* normal spinel MgAl2O4, Ru on the Mg site: r2SCAN nearest-neighbor Ru-O distance (charge state +3) 1.84 Å, Ru displacement from the ideal lattice site, charge state +3 0.01 Å, nearest-neighbor Ru-O distance (charge state +1) 2.01 Å, Ru displacement from the ideal lattice site, charge state +1 0.00 Å, nearest-neighbor Ru-O distance (charge state 0) 2.08 Å, Ru displacement from the ideal lattice site, charge state 0 0.00 Å
* MgZnO2 (space group Pmc21), Ru on Mg's site, an ordered alloy: DD-RSH-CAM nearest-neighbor Ru-O distance (charge state +3) 1.76 Å, Ru displacement from the ideal lattice site, charge state +3 0.33 Å, nearest-neighbor Ru-O distance (charge state +2) 1.84 Å, Ru displacement from the ideal lattice site, charge state +2 0.23 Å, nearest-neighbor Ru-O distance (charge state +1) 2.04 Å, Ru displacement from the ideal lattice site, charge state +1 0.01 Å